We ran SOGGA on orthorhombic ordered PtSi0.5Sn0.5 [Fdd2] and found that its formation energy is -0.63 eV per atom. When SrSiV2O8 [P-3m1] is calculated with PBEsol, the formation energy is -2.70 eV per atom. We ran PET-OMAD-S (machine-learned potential) on Mg2ZnHg9S6Te6 [Cm] and found that its formation energy is -0.30 eV per atom. We ran TPSS on LaRuOsSi2 [I-4m2] (remark: doubtful: it includes the strain energy of another functional's geometry) and found that its formation energy is -0.77 eV per atom. When In2Au2Al3Sb7 [R3m] is calculated with PBEsol, the formation energy is 0.00 eV per atom. We ran LDA on rhombohedral Au3Cu2 intermetallic [R-3m] (remark: doubtful: it includes the strain energy of another functional's geometry) and found that its formation energy is 0.07 eV per atom. When monoclinic ScMnF5 (scandium manganese fluoride) [C2/c] is calculated with PBEsol, the formation energy is -3.19 eV per atom. We ran SCAN on BaSrTl2I6 [R3] and found that its formation energy is -1.58 eV per atom. We ran WC on monoclinic Pb3HfTi2O9 (lead hafnium titanium oxide) [Pm] (remark: doubtful: it includes the strain energy of another functional's geometry) and found that its formation energy is -2.44 eV per atom. When La2NP [P4/nmm] is calculated with SevenNet-0 (machine-learned potential), the formation energy is -1.39 eV per atom. When orthorhombic ZrV2C2 (zirconium vanadium carbide) [Immm] is calculated with r2SCAN-L, the formation energy is -0.73 eV per atom. We ran PET-OMat-S (machine-learned potential) on monoclinic MgZn3S2TeSe [Pm] and found that its formation energy is -0.79 eV per atom. We ran r2SCAN on Sr2La2ZnW2O12 [R-3m] and found that its formation energy is -2.97 eV per atom. When tetragonal Co3Ni5 intermetallic [I-4m2] is calculated with LDA (remark: doubtful: it includes the strain energy of another functional's geometry), the formation energy is 0.01 eV per atom. We ran r2SCAN on tetragonal ordered Sn0.5Si0.5P [I-42d] and found that its formation energy is 0.06 eV per atom. When rhombohedral Nb3Mo2Cu2 intermetallic [R3m] is calculated with mBEEF (remark: doubtful: it includes the strain energy of another functional's geometry), the formation energy is 0.33 eV per atom.